## B32 NaTl (001), 15.0 Å film
GGA-PBE results
remark: doubtful
density of states N(E) averaged over approximately E_F ± 0.2 eV: 0.464 states/eV per atom

## InGaSe2 [Cm], sheet, 2 layers
optB86b-vdW results
E_vac − E_CBM: 4.56 eV

## C1 Nb1 Ta1 [P3m1, trigonal]
PET-OMat-S (machine-learned potential) results
remark: without LO-TO splitting
highest optical phonon frequency at Γ: 630 cm^-1

## Mg1 O2 Zn1 (112̄0) [P3m1, trigonal], 8.2 Å film
r²SCAN results
VBM depth below vacuum: 5.78 eV

## Fe3 In1 Ir4 [Pmmm, orthorhombic]
GGA-PBEsol results
formation energy: 0.13 eV/atom

## wurtzite AlP
LDA results
remark: doubtful: it includes the strain energy of another functional's geometry
formation energy: -0.61 eV/atom
expt.: AlP (F-43m): formation enthalpy -166.5 kJ/mol (single crystal, 298 K)

## WMo3N4 [P-3m1], neutral N vacancy (next to 3 Mo and 3 W), 32-atom cell, from the pure elements
GGA-PBEsol results
energy of formation: 1.51 eV

## Co3 V1 (100) [I4/mmm, tetragonal], 5.2 Å film
LDA results
remark: doubtful
density of states N(E) averaged over approximately E_F ± 0.2 eV: 1.654 states/eV per atom
spin polarization near E_F: -34.89 %
maximum spin magnetic moment on a single atom: 1.308 μ_B

## Ge2 O1 S5 Sn1 [P1, triclinic]
MACE-MPA-0+D3(BJ) (machine-learned potential) results
modulus of rigidity (Hill average): 14.56 GPa
Hill-averaged Young's modulus: 37.54 GPa
highest phonon frequency at q = 0 for the cell used in the calculation: 669.0 cm^-1
enthalpy of mixing ΔH_mix from the C2 end members SnGe₂O₆ and SnGe₂S₆: 51.83 meV/atom
Poisson's ratio (Hill): 0.289
longitudinal acoustic velocity (polycrystalline average): 3.715 km s⁻¹

## beta-Ga₂Se₃
HSE06@PBE results
calculated energy band gap: 1.95 eV
expt.: band gap 2.04 eV (β, 77 K, indirect, electroabsorption)

## Cu3 Li1 [I4/mmm, tetragonal], neutral lithium vacancy, 32-atom cell, Li-rich
GGA-PBEsol results
energy of formation: 1.37 eV

## beta-Ge₃N₄ (0001), 4.7 Å film
PBE0@PBE results
calculated minimum direct energy gap: 2.104 eV

## S2 Se2 Sn1 V1, freestanding sheet
GGA-PBE results
remark: doubtful: the average over energy may be far from the value at the Fermi level itself, and can even change the other way
density of states N(E) averaged over approximately E_F ± 0.4 eV: 0.447 states/eV per atom

## N2 V1 Zr1 (101̄0) [R3̄m, rhombohedral], 5.4 Å film
LDA results
density of states N(E) averaged over approximately E_F ± 0.2 eV: 0.485 states/eV per atom

## S2 W1 [P6₃/mmc, hexagonal], freestanding sheet, 3 layers
LDA results
hole eff. mass (directional harmonic avg.): 0.689 m₀

## Al1 Ga1 In2 O6 [P6̄m2, hexagonal], neutral indium self-interstitial, 30-atom cell, from the pure elements
optB88-vdW results
remark: doubtful: it includes the strain energy of another functional's geometry
energy of formation: 7.09 eV

## B1 S3 Tl1 [P2₁/c, monoclinic]
r²SCAN results
separation of the closest pair of atoms: 1.905 Å

## chalcopyrite AgGaS₂
vdW-DF results
calculated energy band gap: 1.11 eV
expt.: band gap 2.64 eV (chalcopyrite)

## Al4 As3 Sb1 [Cm, monoclinic], neutral aluminum vacancy (site 2 of 4), under +1.2% of biaxial strain in the (10-10) plane (on the ordered crystal's own axes), 32-atom cell
GGA-PBEsol results
average nearest-neighbor outward relaxation at the defect site: -0.123 Å
maximum atomic displacement in the host lattice: 0.162 Å

## Hf1 O4 Zr1 [Pmmn, orthorhombic]
GGA-PBE results
calculated energy band gap: 4.29 eV

## ScInN2 [R-3m], Pb substituting for Sc, 1 in 7
GGA-PBE results
remark: doubtful: the moment doesn't fit the electron count, so bands are partly filled on this k-mesh
calculated maximum bandgap in the neighbourhood of the Fermi energy: 0.802 eV
calculated HOMO-LUMO energy gap ΔE_HL: 0.000 eV

## Al1 B2 P3 (110) [Cmc2₁, orthorhombic], 15.5 Å film
r²SCAN+D4 results
remark: doubtful: it includes the strain energy of another functional's geometry
surface energy: 1.40 J/m^2

## Al3 In3 O12 Sc2 [R3, rhombohedral]
MACE-MPA-0 (machine-learned potential) results
stiffness matrix element C44: 77.43 GPa
highest phonon frequency at q = 0 for the cell used in the calculation: 669.3 cm^-1
enthalpy of mixing ΔH_mix from the R3 end members ScIn₃O₆ and ScAl₃O₆: 39.84 meV/atom
Poisson's ratio (Hill): 0.294
longitudinal acoustic velocity (polycrystalline average): 7.284 km s⁻¹
polycrystalline transverse sound velocity: 3.932 km s⁻¹

## Ag5 Ni1 Sn2 [Pmm2, orthorhombic]
PET-OMat-S (machine-learned potential) results
formation energy: 0.02 eV/atom

## Ga1 N2 Sc1 (112̄0) [R3̄m, rhombohedral], 7.7 Å film
GGA-PBE results
E_vac − E_CBM: 3.08 eV

## Ca3 Cd1 O4 [Cmmm, orthorhombic]
r²SCAN results
lattice constant a: 6.737 Å
lattice parameter b: 9.565 Å
unit cell dimension c: 3.394 Å

## half-Heusler YPtSb, neutral platinum vacancy, 24-atom cell, from the pure elements
PET-OMAD-S (machine-learned potential) results
energy of formation: 1.60 eV

## Cs1 Ga2 Rb1 S4 [C2, monoclinic]
SevenNet-0+D3(BJ) (machine-learned potential) results
modulus of rigidity (Hill average): 6.85 GPa
Hill-averaged Young's modulus: 18.20 GPa

## Cl6 Cs2 Ge1 (111) [Fm3̄m, cubic], 11.4 Å film
LAK results
VBM depth below vacuum: 6.97 eV

## Bi1 Ga2 P1 (112̄0) [R3m, rhombohedral], 8.4 Å film
AM05 results
E_vac − E_CBM: 3.55 eV

## N2 Ti1 V1 (110) [P4/mmm, tetragonal], 4.1 Å film
GGA-PBEsol results
calculated energy band gap: 0.00 eV

## Cd1 Mg1 S2 [R3m, rhombohedral]
HSE06@PBE results
calculated minimum direct energy gap: 2.838 eV